DFT results

Crystal & Symmetry & System & Method & Result \\
\hline
AgNCO & P-1 & - & sX-LDA & calculated band gap E_g 3.04 eV \\
FeNi2Pt3 & #1 & P1 order & DFT-r2SCAN & D(E) averaged from about 0.4 eV below to about 0.4 eV above E_F 0.760 states/eV per atom; spin polarization near the Fermi level -55.33 %; maximum local spin moment 3.396 Bohr magnetons; ΔE relative to the C2/m configuration -18.10 meV atom⁻¹ \\
Mg2SiS4 & P-3m1 & +2% uniaxial strain along [11-20] & DFT-HSE06 & effective mass of electrons 0.33 m0 \\
S9Sb8 & #166 & - & r2SCAN+D3(BJ) & cell length a 3.926 angstrom; length of lattice vector c 96.11 angstrom; D_calc 4.902 g/cm^3; average nearest-neighbor distance 2.724 angstrom \\